triclinic HgNpO$_{6}$Zn$_{2}$ (space group P$\bar{1}$) was studied in r2SCAN meta-GGA, where its m$_{e}$* (2° from [101]) equals 1.7 m0, its m$_{e}$* (6° from [10$\bar{1}$]) equals 9.5 m0 and its electron effective mass at 5° from the normal to the ac plane equals 32 m0.
Rb4KTl3Cl8 (space group R-3m, #166) was studied in r2SCAN+rVV10, where its electron effective mass in the ab plane equals 0.51 m0 and its m$_{e}$* along c equals 0.81 m0.
ferroelectric colemanite (CaB$_{3}$O$_{4}$(OH)$_{3}$·H$_{2}$O) was studied in r2SCAN meta-GGA, where its m$_{e}$*[010] equals 0.54 m0, its m$_{e}$* (14° from [10$\bar{1}$]) equals 0.58 m0 and its m$_{e}$* (8° from [101]) equals 0.63 m0.
trigonal CeK$_{3}$Nb$_{2}$O$_{8}$ (space group P$\bar{3}$m1) was studied in r2SCAN+U, where its electron effective mass in the ab plane equals 1.4 m0 and its m$_{e}$* along c equals 2.5 m0.
monoclinic As$_{2}$Ba$_{2}$Ca (space group P2$_{1}$/c) was studied in r2SCAN+rVV10, where its m$_{e}$* (11° from [10$\bar{1}$]) equals 0.58 m0, its m$_{e}$*[010] equals 2.2 m0 and its m$_{e}$* (22° from [101]) equals 2.5 m0.
Ca3Fe7Si6O24 (space group P1) was studied in r2SCAN+U, where its electron m* at 12° relative to the a–b plane normal equals 14 m0 and its m$_{e}$* (12° from [110]) equals 18 m0.
orthorhombic BaBi$_{2}$Te$_{4}$ (space group Cmcm) was studied in r2SCAN+rVV10, where its electron effective mass m$_{e}$* along the a direction equals 0.10 m0, its m$_{e}$*[010] equals 0.25 m0 and its m$_{e}$* along c equals 0.60 m0.
Within r2SCAN+rVV10, orthorhombic C$_{4}$H$_{8}$Cl$_{3}$MnN (space group Cmc2$_{1}$) is found to have an electron effective mass m$_{e}$* along the a direction of 6.9 m0.
When ZnSe (F-43m) is measured, the electron mass is 0.16 m_e (298 K, density-of-states). When ZnSe (zincblende, F-43m) is measured, the electron mass is 0.17 m_e (300 K, density-of-states). ZnSe (space group R3m) was studied in r2SCAN meta-GGA, where its electron effective mass in the ab plane equals 0.14 m0 and its m$_{e}$* along c equals 0.13 m0.
Within r2SCAN+U+rVV10, triclinic CaCr$_{2}$F$_{12}$ (space group P$\bar{1}$) is found to have a m$_{e}$* (16° from [101]) of 8.0 m0, a m$_{e}$* (21° from [1$\bar{1}$0]) of 11 m0 and a m$_{e}$* (19° from [11$\bar{1}$]) of 25 m0.
Within r2SCAN+U, monoclinic Co$_{2}$CuF$_{9}$ (space group C2) is found to have a m$_{e}$*[010] of 1.1 m0 and an electron effective mass m$_{e}$* along the a direction of 1.4 m0.
Within r2SCAN meta-GGA, hexagonal Au$_{3}$C$_{6}$Cs$_{2}$N$_{6}$Na (space group P6$_{3}$/mmc) is found to have an electron effective mass in the ab plane of 0.31 m0 and a m$_{e}$* along c of 2.5 m0.
CsZnCrCl6 (space group P312) was studied in r2SCAN+U+rVV10, where its electron effective mass in the ab plane equals 42 m0.
PrSbO4 (space group P21/c, #14) was studied in r2SCAN meta-GGA, where its m$_{e}$*[010] equals 0.48 m0, its electron m* at 4° relative to the a–b plane normal equals 0.55 m0 and its m$_{e}$* at 4° from a equals 0.75 m0.
Within r2SCAN+U+rVV10, tetragonal Ba$_{2}$Cl$_{11}$Cr$_{2}$Rb (space group I4/mmm) is found to have an electron effective mass in the ab plane of 2.7 m0 and a m$_{e}$* along c of 1.8 m0.
monoclinic F$_{10}$Hg$_{4}$Ni (space group C2/m) was studied in r2SCAN+U, where its m$_{e}$* at 4° from a equals 0.37 m0, its m$_{e}$*[010] equals 0.42 m0 and its electron m* at 4° relative to the a–b plane normal equals 0.60 m0.